| Compound | Case | Functional | Remark | Result |
|---|---|---|---|---|
| free-standing (100) slab of monoclinic (P21/c) ZrO2 with 6 cation layers | with 2 HCl taken up on each face per 28 Å² cell | one-shot HSE06 on r²SCAN+rVV10 orbitals and geometries | not checked against measurements; sensitive to the arrangement of H; the k-mesh can miss a band edge | ionisation potential averaged over the two faces 8.64 eV; depth of the conduction band minimum below the vacuum level, averaged over both faces 3.92 eV; calculated VBM–CBM gap (counting any surface states) 4.72 eV |
| freestanding (010)-oriented HfO2 thin film 6 cation layers thick, cut from the ferroelectric orthorhombic Pca2_1 phase | polar axis c, with 1 HF taken up on each face per 26 Å² cell | r²SCAN+rVV10 | the same calculation in HSE06 missed its lab check; sensitive to the arrangement of H; the k-mesh can miss a band edge | bulk-referenced ionization potential (average of the two surfaces) 8.29 eV |
| freestanding (001)-oriented Hf0.5Zr0.5O2 thin film 6 cation layers thick, cut from the ferroelectric orthorhombic Pca2_1 phase | polar axis c, Hf and Zr in alternate planes, with 1 × (OH⁻ added on the positive face and H⁺ added on the negative face) per 26 Å² cell | r²SCAN+rVV10 | the same calculation in HSE06 missed its lab check; sensitive to the arrangement of H; the k-mesh can miss a band edge | ionisation potential from the bulk valence band maximum at the positively polarised face 6.84 eV; IE from the bulk valence band edge (P⁻ face) 6.71 eV |